{"formula": "a free-standing (211) film of 5 cation layers cut from antipolar orthorhombic (Pbca) ZrO2", "case": "indexed on a 10.1 × 5.3 × 5.1 Å cell, with 8 H2O taken up on each face per 91 Å² cell", "xc": "r²SCAN+rVV10", "remark": "not checked against measurements", "average cation Bader charge in cation layer 1 from the surface (averaged over both surfaces) [e]": 2.68, "average cation Bader charge in cation layer 2 from the surface (averaged over both surfaces) [e]": 2.68, "average cation Bader charge in cation layer 3 from the surface (averaged over both surfaces) [e]": 2.68}
{"formula": "(111) slab in vacuum with 5 cation layers cleaved from bulk cubic HfO2 (space group P-43m)", "case": "double-sided HF adsorption, 1 per side per 44 Å² cell", "xc": "r²SCAN+rVV10", "remark": "not checked against measurements; the film left that phase as it relaxed, and what it became depends on the search", "average cation Bader charge in cation layer 1 from the surface (averaged over both surfaces) [e]": 2.67, "average cation Bader charge in cation layer 2 from the surface (averaged over both surfaces) [e]": 2.68, "average cation Bader charge in cation layer 3 from the surface (averaged over both surfaces) [e]": 2.68}
{"formula": "a free-standing (010) film of 6 cation layers cut from polar orthorhombic (Pca21) Hf0.5Zr0.5O2", "case": "polar axis c, Hf and Zr in alternate planes, at -1.5% biaxial strain, bare", "xc": "r²SCAN+rVV10", "remark": "not checked against measurements", "average cation Bader charge in cation layer 1 from the surface (averaged over both surfaces) [e]": 2.58, "average cation Bader charge in cation layer 2 from the surface (averaged over both surfaces) [e]": 2.66, "average cation Bader charge in cation layer 3 from the surface (averaged over both surfaces) [e]": 2.67}